{"compound": "gaseous CH2FCF2", "system": "name: 1,1,2-trifluoroethyl radical", "method": "ωB97M-V//ωB97X-D3(BJ)", "ΔE for cation relaxation from the neutral equilibrium structure [eV]": -1.52, "anion relaxation energy, E(relaxed) − E(at neutral geometry), for an anion in loosely bound fragments [eV]": -1.78}
{"compound": "gaseous GaMe2(NEt2)", "system": "name: (diethylamido)dimethylgallium", "method": "ωB97M-V//ωB97X-D3(BJ)", "ΔE for cation relaxation from the neutral equilibrium structure [eV]": -0.42}
{"compound": "gaseous ZnH(hmds)", "system": "name: (bis(trimethylsilyl)amido)hydridozinc", "method": "ωB97M-V//ωB97X-D3(BJ)", "ΔE for cation relaxation from the neutral equilibrium structure [eV]": -0.45}
{"compound": "gaseous HfH2F2", "system": "name: difluorodihydridohafnium", "method": "ωB97M-V//ωB97X-D3(BJ)", "energy change of the cation on relaxation from the neutral geometry (with rearrangement) [eV]": -2.02, "energy change on structural relaxation of the anion after vertical electron attachment [eV]": -0.13}
{"compound": "gaseous SnCl2Br2", "system": "name: dibromodichlorotin", "method": "ωB97M-V//ωB97X-D3(BJ)", "ΔE for cation relaxation from the neutral equilibrium structure [eV]": -0.79, "energy change on structural relaxation of the anion after vertical electron attachment [eV]": -1.11}
{"compound": "gaseous TiCl2(OtBu)", "system": "name: (tert-butoxo)dichlorotitanium", "method": "ωB97M-V//ωB97X-D3(BJ)", "ΔE for cation relaxation from the neutral equilibrium structure [eV]": -0.36}
{"compound": "gaseous HtBu-amd", "system": "name: N,N'-di-tert-butylacetamidine", "method": "ωB97M-V//ωB97X-D3(BJ)", "ΔE for cation relaxation from the neutral equilibrium structure [eV]": -0.50}
{"compound": "gaseous HfCpMe3", "system": "name: (cyclopentadienyl)trimethylhafnium", "method": "ωB97M-V//ωB97X-D3(BJ)", "ΔE for cation relaxation from the neutral equilibrium structure [eV]": -0.66}